formula  functional  product of shear modulus and interatomic spacing divided by the surface energy in the random phase approximation
B20 nickel monosilicide  derived from r²SCAN, and from the RPA on the lowest face (on RPBE's orbitals, with r²SCAN's relaxation)  10.2